First-principles data

| Crystal | System | Theory | Remark | Result |
|---|---|---|---|---|
| amorphous In-Ga-Zn oxide (In:Ga:Zn = 10:1:1) | In atom (bonded to 6 O at 2.06 to 2.37 Å), defect-free, quenched sample 5 | HSE06 on r²SCAN geometries | such values missed their lab check, which had only other elements; a learned potential made the glass | ¹¹⁵In C_Q 374 MHz |
| a-In–Ga–Zn–O with cation ratio In:Ga:Zn = 3:2:1 | In atom (bonded to 6 O at 2.13 to 2.32 Å), pristine structure from quench run 8 | DFT (r2SCAN) | such values missed their lab check, which had only other elements; a learned potential made the glass | ¹¹⁵In C_Q 192 MHz; EFG asymmetry parameter η 0.39 |
| amorphous In-Zn oxide (In:Zn = 1:3) | In atom (bonded to 5 O; 3.58 Å from the defect) at an O vacancy with one H 3.9 Å away (charge -1; as H on metal; the missing O was bonded to 1 In and 3 Zn; the metals nearest to the vacant site are Zn at 1.5 Å, Zn at 1.7 Å, Zn at 1.8 Å, Zn at 2.6 Å and Zn at 2.9 Å) | HSE06 on r²SCAN geometries | such values missed their lab check, which had only other elements; a learned potential made the glass; metals trap two of the electrons, and in HSE06 such forms are almost never as stable as charge +1 | ¹¹⁵In C_Q -125 MHz |
| amorphous In-Ga oxide (In:Ga = 2:1) | In atom (bonded to 6 O; 2.55 Å from the defect) at interstitial H (charge -1; as a hydroxyl; nearest metals In at 2.5 Å, In at 2.7 Å, In at 2.7 Å, In at 2.7 Å and In at 2.8 Å) | DFT (r2SCAN) | such values missed their lab check, which had only other elements; a learned potential made the glass; metals trap two of the electrons, and in HSE06 such forms are almost never as stable as charge +1; includes a lasting rearrangement of the glass | ¹¹⁵In C_Q -158 MHz; EFG asymmetry parameter η 0.59 |
| In-Zn-O in the amorphous phase (In:Zn at. ratio 2:1) | In atom (neighbours O at 2.12, 2.13, 2.15 and 2.18 Å; H at 1.79 Å; nearest metal Zn at 3.09 Å; 1.79 Å from the defect) at an O vacancy holding one H (charge +1; as H on metal; the missing O was bonded to 2 In and 1 Zn; nearest metals Zn at 1.8 Å, In at 2.1 Å, In at 2.6 Å, In at 3.7 Å and Zn at 3.8 Å) | DFT (r2SCAN) | such values missed their lab check, which had only other elements; a learned potential made the glass; includes a lasting rearrangement of the glass | ¹¹⁵In C_Q 217 MHz; EFG asymmetry parameter η 0.84 |
| In-Zn-O in the amorphous phase (In:Zn at. ratio 5:1) | In atom (bonded to 6 O; to 5 O without the defect; 3.88 Å from the defect) at an O vacancy holding one H (charge +1; as H on metal; the missing O was bonded to 3 In and 1 Zn; nearest metals In at 1.8 Å, In at 2.0 Å, Zn at 2.2 Å, In at 2.4 Å and In at 3.4 Å) | LAK on r²SCAN geometries | such values missed their lab check, which had only other elements; a learned potential made the glass; includes a lasting rearrangement of the glass | ¹¹⁵In C_Q -254 MHz |
| In-Ga-O in the amorphous phase (In:Ga at. ratio 1:2) | In atom (with a share of the trapped electrons; neighbours O at 2.15, 2.21, 2.26, 2.41 and 2.58 Å; nearest metal Ga at 2.79 Å; 1.75 Å from the defect) at an O vacancy (charge 0; the missing O was bonded to 2 In and 1 Ga; nearest metals Ga at 1.5 Å, In at 1.8 Å, In at 2.3 Å, Ga at 3.4 Å and Ga at 3.4 Å) | LAK on r²SCAN geometries | such values missed their lab check, which had only other elements; a learned potential made the glass | ¹¹⁵In C_Q -312 MHz; EFG asymmetry parameter η 0.80 |
| amorphous In-Ga-Zn oxide (In:Ga:Zn = 3:1:1) | In atom (bonded to 6 O; 3.74 Å from the defect) at an O vacancy (charge +2; the missing O was bonded to 2 In and 1 Ga; nearest metals Ga at 2.1 Å, In at 2.2 Å, In at 2.3 Å, In at 3.1 Å and Zn at 3.4 Å) | HSE06 on r²SCAN geometries | such values missed their lab check, which had only other elements; a learned potential made the glass | ¹¹⁵In C_Q 178 MHz |
| In-Ga-O in the amorphous phase (In:Ga at. ratio 3:1) | In atom (bonded to 5 O and 1 H; to 6 O without the defect; 2.16 Å from the defect) at an O vacancy holding two H (charge +2; as one H on metal and a hydroxyl; the missing O was bonded to 4 In; nearest metals In at 2.2 Å, In at 2.2 Å, In at 2.2 Å, In at 2.7 Å and In at 3.8 Å) | HSE06 on r²SCAN geometries | such values missed their lab check, which had only other elements; a learned potential made the glass | ¹¹⁵In C_Q -188 MHz |
| amorphous In-Ga-Zn oxide (In:Ga:Zn = 4:1:1) | In atom (bonded to 6 O at 2.05 to 2.57 Å), defect-free, quenched sample 5 | DFT (r2SCAN) | such values missed their lab check, which had only other elements; a learned potential made the glass; the sign means little, as η is near 1 | ¹¹⁵In C_Q -220 MHz; EFG asymmetry parameter η 1 |
| InGaZnO4 with an amorphous structure | In atom (neighbours O at 2.06, 2.08, 2.11, 2.18 and 2.18 Å; nearest metal Zn at 3.24 Å; 2.16 Å from the defect) at an O vacancy (charge +2; the missing O was bonded to 2 In and 2 Ga; nearest metals In at 2.2 Å, Ga at 2.3 Å, Ga at 2.4 Å, In at 2.7 Å and Ga at 3.3 Å) | HSE06 on r²SCAN geometries | such values missed their lab check, which had only other elements; a learned potential made the glass | ¹¹⁵In C_Q 217 MHz; EFG asymmetry parameter η 0.87 |
| a-In–Ga–Zn–O with cation ratio In:Ga:Zn = 5:1:6 | In atom (bonded to 5 O; 2.31 Å from the defect) at an O vacancy (charge +2; the missing O was bonded to 1 In and 3 Zn; nearest metals Zn at 2.2 Å, In at 2.3 Å, Zn at 2.3 Å, Zn at 2.9 Å and Zn at 3.7 Å) | HSE06 on r²SCAN geometries | such values missed their lab check, which had only other elements; a learned potential made the glass; includes a lasting rearrangement of the glass | ¹¹⁵In C_Q -421 MHz |
| amorphous In-Ga-Zn oxide (In:Ga:Zn = 2:3:1) | In atom (bonded to 6 O; to 5 O without the defect; 3.56 Å from the defect) at an O vacancy with one H 3.4 Å away (charge -1; as H on metal; the missing O was bonded to 2 In, 1 Ga and 1 Zn; the metals nearest to the vacant site are In at 1.5 Å, In at 1.8 Å, In at 2.6 Å, In at 2.8 Å and Ga at 3.4 Å) | DFT (r2SCAN) | such values missed their lab check, which had only other elements; a learned potential made the glass; metals trap two of the electrons, and in HSE06 such forms are almost never as stable as charge +1 | ¹¹⁵In C_Q 170 MHz; EFG asymmetry parameter η 0.65 |
| In-Zn-O in the amorphous phase (In:Zn at. ratio 1:2) | In atom (bonded to 6 O at 2.15 to 2.48 Å), pristine structure from quench run 5 | DFT (r2SCAN) | such values missed their lab check, which had only other elements; a learned potential made the glass | ¹¹⁵In C_Q 251 MHz; EFG asymmetry parameter η 0.45 |
| amorphous In2O3 | In atom (bonded to 5 O; 3.37 Å from the defect) at an O vacancy holding one H (charge +1; as H on metal; the missing O was bonded to 4 In; nearest metals In at 1.9 Å, In at 2.2 Å, In at 2.2 Å, In at 2.7 Å and In at 3.4 Å) | DFT (r2SCAN) | such values missed their lab check, which had only other elements; a learned potential made the glass | ¹¹⁵In C_Q 327 MHz; EFG asymmetry parameter η 0.29 |
| In-Zn-O in the amorphous phase (In:Zn at. ratio 1:1) | In atom (bonded to 5 O; 2.59 Å from the defect) at interstitial H (charge -1; as a hydroxyl; nearest metals Zn at 2.5 Å, Zn at 2.5 Å, In at 2.6 Å, In at 2.9 Å and In at 3.1 Å) | HSE06 on r²SCAN geometries | such values missed their lab check, which had only other elements; a learned potential made the glass; it may ionize in a larger cell; metals trap two of the electrons, and in HSE06 such forms are almost never as stable as charge +1; includes a lasting rearrangement of the glass | ¹¹⁵In C_Q -230 MHz |